DFT results

[ωB97M-V//ωB97X-D3(BJ)] the gas-phase dissociation VF5⁻ → VF4 + F⁻ (remark: not checked against measurements; a structure keeps a stray imaginary mode): 0 K dissociation energy = 3.55 eV
[ωB97M-V//ωB97X-D3(BJ)] dissociation of gaseous GeBr3I⁺ into GeBr3 and I⁺ (remark: not checked against measurements): 0 K dissociation energy = 2.92 eV
[ωB97M-V//ωB97X-D3(BJ)] gas-phase elimination of an atomic chlorine anion from S2Cl2⁻ to leave SSCl, parent molecule: disulfur dichloride (remark: not checked against measurements): 0 K dissociation energy = 0.61 eV
[ωB97M-V//ωB97X-D3(BJ)] unimolecular decomposition POF3⁻ → O + PF3⁻ in vacuum (remark: not checked against measurements): 0 K dissociation energy = 5.94 eV
[ωB97M-V//ωB97X-D3(BJ)] gas-phase dissociation ZnMe(NCO)⁺ → Zn(NCO) + CH3⁺ (remark: not checked against measurements): 0 K dissociation energy = 2.88 eV
[ωB97M-V//ωB97X-D3(BJ)] dissociation of gaseous GeF(OH)⁺ into Ge(OH) and F⁺ (remark: not checked against measurements): 0 K dissociation energy = 12.51 eV
[ωB97M-V//ωB97X-D3(BJ)] gas-phase dissociation MeSO3H⁻ (in loosely held pieces) → CH3SO3⁻ + H, parent molecule: methanesulfonic acid (remark: not checked against measurements): 0 K dissociation energy = 0.33 eV
[ωB97M-V//ωB97X-D3(BJ)] the gas-phase dissociation InH2(NH2)⁺ → InH(NH2)⁺ + H (remark: not checked against measurements; a structure keeps a stray imaginary mode): 0 K dissociation energy = 1.11 eV
[ωB97M-V//ωB97X-D3(BJ)] gas-phase dissociation CF3CF=CHF⁺ → CF3CFCF + H⁺, parent molecule: (Z)-1,2,3,3,3-pentafluoropropene (remark: not checked against measurements): 0 K dissociation energy = 8.02 eV
[ωB97M-V//ωB97X-D3(BJ)] dissociation of gaseous AgCl(PH3)⁺ into Ag(PH3) and Cl⁺ (remark: not checked against measurements): 0 K dissociation energy = 8.06 eV
[ωB97M-V//ωB97X-D3(BJ)] gas-phase dissociation AlH2(OSiMe3)⁺ → AlH(OSiMe3)⁺ (rearranged) + H (remark: not checked against measurements): 0 K dissociation energy = 0.83 eV
[ωB97M-V//ωB97X-D3(BJ)] gas-phase dissociation AlH2(nPr)⁺ → AlH(nPr) + H⁺ (remark: not checked against measurements): 0 K dissociation energy = 8.39 eV
[ωB97M-V//ωB97X-D3(BJ)] loss of CO⁺ from gaseous Co(SiH3)(CO)3⁺ to leave neutral Co(SiH3)(CO)2 (remark: not checked against measurements; the double hybrid and the other functionals disagree; a ground state's spin is unsure): 0 K dissociation energy = 8.23 eV
[ωB97M-V//ωB97X-D3(BJ)] unimolecular decomposition of SeF⁻ to Se and F⁻ in vacuum (remark: not checked against measurements): 0 K dissociation energy = 2.31 eV
[ωB97M-V//ωB97X-D3(BJ)] dissociation of gaseous SnH3Cl⁺ into SnH3 and Cl⁺ (remark: not checked against measurements): 0 K dissociation energy = 6.28 eV
[ωB97M-V//ωB97X-D3(BJ)] gas-phase dissociation GeMeEt⁺ → GeEt⁺ + CH3 (remark: not checked against measurements): 0 K dissociation energy = 1.79 eV
[ωB97M-V//ωB97X-D3(BJ)] gas-phase dissociation InF3(C2H4)⁺ (rearranged) → InF3 + C2H4⁺ (remark: not checked against measurements): 0 K dissociation energy = 0.77 eV
[ωB97M-V//ωB97X-D3(BJ)] the gas-phase dissociation AlCl2(OH)⁺ → AlCl2⁺ + OH (remark: not checked against measurements): 0 K dissociation energy = 1.99 eV
[ωB97M-V//ωB97X-D3(BJ)] gas-phase dissociation Mo(NtBu)Me2⁺ → MoMe2⁺ + NtBu (remark: not checked against measurements): 0 K dissociation energy = 5.34 eV
[ωB97M-V//ωB97X-D3(BJ)] the gas-phase dissociation MnMe(CO)⁻ → Mn(CO)⁻ + CH3 (remark: not checked against measurements; spin-contaminated): 0 K dissociation energy = 2.54 eV
[ωB97M-V//ωB97X-D3(BJ)] gas-phase dissociation Hf(NMe2)(OH)2⁺ → Hf(NMe2)(OH)⁺ + OH (remark: not checked against measurements): 0 K dissociation energy = 5.65 eV
[ωB97M-V//ωB97X-D3(BJ)] loss of NH2⁺ from gaseous ZnH(NH2)⁺ to leave neutral ZnH (remark: not checked against measurements): 0 K dissociation energy = 5.78 eV
[ωB97M-V//ωB97X-D3(BJ)] gas-phase dissociation CHF2CF2CH2F⁻ (in loosely held pieces) → CH2FCF2 + CHF2⁻, parent molecule: 1,1,2,2,3-pentafluoropropane (remark: not checked against measurements; the ion is at best metastable): 0 K dissociation energy = 3.21 eV
[ωB97M-V//ωB97X-D3(BJ)] gas-phase dissociation SnMe2F2⁻ → SnMe2F + F⁻ (remark: not checked against measurements): 0 K dissociation energy = 2.45 eV
[ωB97M-V//ωB97X-D3(BJ)] gas-phase dissociation ZnMe(nPr)⁺ → Zn(nPr) + CH3⁺ (remark: not checked against measurements): 0 K dissociation energy = 4.45 eV
[ωB97M-V//ωB97X-D3(BJ)] gas-phase dissociation EtSH⁺ → C2H5⁺ + SH, parent molecule: ethanethiol (remark: not checked against measurements): 0 K dissociation energy = 1.96 eV
[ωB97M-V//ωB97X-D3(BJ)] gas-phase dissociation Mo(NtBu)2H⁺ → Mo(NtBu)H + NtBu⁺ (rearranged) (remark: not checked against measurements; the double hybrid and the other functionals disagree): 0 K dissociation energy = 4.04 eV
[ωB97M-V//ωB97X-D3(BJ)] dissociation of gaseous ZnCl(NiPr2)⁺ into Zn(NiPr2) and Cl⁺ (remark: not checked against measurements): 0 K dissociation energy = 10.16 eV
[ωB97M-V//ωB97X-D3(BJ)] the gas-phase dissociation AlCl2(OtBu)⁻ → AlCl2 + OtBu⁻ (remark: not checked against measurements): 0 K dissociation energy = 4.00 eV
[ωB97M-V//ωB97X-D3(BJ)] anion fragmentation (Fe(CO)(NO)2⁻ → Fe(CO)(NO) + NO⁻, gas phase) (remark: not checked against measurements; spin-contaminated): 0 K dissociation energy = 3.16 eV
[ωB97M-V//ωB97X-D3(BJ)] the gas-phase dissociation InMe2(PH3)⁻ (in loosely held pieces) → InMe2⁻ + PH3 (remark: not checked against measurements): 0 K dissociation energy = 0.11 eV
[ωB97M-V//ωB97X-D3(BJ)] removal of one neutral oxygen atom from SbOCl⁺ in vacuum to leave SbCl⁺ (remark: not checked against measurements): 0 K dissociation energy = 2.80 eV